Computed values

When Ruddlesden-Popper Ba2ZrO4 is calculated with the Bethe-Salpeter equation for an X-ray absorption spectrum (on r2SCAN's bands) (remark: at one of O's 2 sites), the BSE-calculated cross-section σ at the first peak of the oxygen K-edge NEXAFS spectrum is 2.10 Mb.
When CdMoO2(PO4) (P21/c) is calculated with the Bethe-Salpeter equation for an X-ray absorption spectrum (on r2SCAN's bands) (remark: at one of O's 6 sites), the BSE-calculated cross-section σ at the first peak of the oxygen K-edge NEXAFS spectrum is 0.69 Mb.
We ran the Bethe-Salpeter equation for an X-ray absorption spectrum (on r2SCAN's bands) on orthorhombic BaBiO(BO3) (Pnma) (element: O, site: O2) (remark: at one of O's 3 sites) and found that its BSE-calculated cross-section σ at the first peak of the oxygen K-edge NEXAFS spectrum is 2.72 Mb.
We ran the Bethe-Salpeter equation for an X-ray absorption spectrum (on r2SCAN's bands) on In2Si2O7 (C2/m) (element: O, site: O2) (remark: at one of O's 3 sites) and found that its BSE-calculated cross-section σ at the first peak of the oxygen K-edge NEXAFS spectrum is 1.21 Mb.